Computed values

reaction cyclo[C(C(C)(CH2))CCC(CH2)CHCH]* → cyclo[C(CH2)CCCCHCH]* + CH2CC* on Ru(10-15)
functional: harmonic transition-state theory on RPBE//rev-vdW-DF2
log₁₀ of the forward rate constant kf (s⁻¹) at 200 °C: -0.6
log₁₀ of the forward rate constant kf (s⁻¹) at 300 °C: 1.8
log₁₀ of the forward rate constant kf (s⁻¹) at 400 °C: 3.6
common logarithm of the rate constant of the back reaction in s⁻¹ per site, at 300 °C and unit coverages: 3.5